DFT results

Task: estimate the r²SCAN+rVV10 result for Au incorporated on the Pt sublattice (11-fold site) in MnPt$_{5}$P (space group P4/mmm) (substitution level 1/20).
Answer: density of states within about 0.4 eV of the Fermi level 0.359 states/eV per atom, spin polarisation near the Fermi level 21.86 % and largest spin moment on one atom 4.311 μB

Q: What does r2SCAN give for La2PdCu3Zn4 (space group P-4m2)?
A: The density of states within about 0.4 eV of the Fermi level is 0.639 states/eV per atom.

Q: What does HSE06 give for a neutral As vacancy defect (4-fold site) in Ca$_{2}$AgCu$_{4}$As$_{3}$ (space group P-4m2) (supercell of 30 atoms)?
A: The density of states within about 0.4 eV of the Fermi level is 0.221 states/eV per atom.

Q: What does r²SCAN+SOC give for La5Si3O (space group Fmmm)?
A: The density of states within about 0.4 eV of the Fermi level is 0.786 states/eV per atom.

Q: What does r2SCAN give for La$_{4}$Bi$_{2}$AsTe (space group P2/m)?
A: The density of states within about 0.4 eV of the Fermi level is 0.340 states/eV per atom.

Q: What does rMS-RPBEl give for MoSi$_{7}$C$_{8}$ (space group P3m1)?
A: The density of states within about 0.4 eV of the Fermi level is 0.117 states/eV per atom.

Task: estimate the SG4 result for a neutral N vacancy defect (next to 3 Nb and 3 Ti) in Ti$_{2}$Nb$_{3}$CN$_{4}$ (space group P-6m2) (supercell of 40 atoms).
Answer: density of states within about 0.4 eV of the Fermi level 0.473 states/eV per atom

Task: estimate the HSE06 result for a neutral N vacancy (next to 3 Hf, 1 Nb and 2 Zr) in Hf2ZrNbN4 (space group I-4m2) (32-atom cell).
Answer: density of states within about 0.4 eV of the Fermi level 0.312 states/eV per atom